Calculated properties

When the recoil ejection of Hf from the surface of a-HfO$_{2}$ with OH at 6.7 per nm², then chlorine-substituted (Cl for OH, 3.3 per nm²) (out-of-plane outward kick to Hf, surface bonds 5 Hf-O and 2 Hf-Cl, 3.39 Å below the highest atom, 1.19 nm² cell, T 0 K) is calculated with r²SCAN molecular dynamics (remark: not checked against measurements; a learned potential made the glass), the outward translational energy of desorbed HfCl$_{2}$(OH)$_{2}$ (estimated, 21.11 eV recoil) is 3.72 eV, the outward translational energy of desorbed HfCl$_{2}$(OH)$_{2}$ (estimated, 25.46 eV recoil) is 5.74 eV and the outward translational energy of desorbed HfClO(OH) (estimated, 34.21 eV recoil) is 10.11 eV.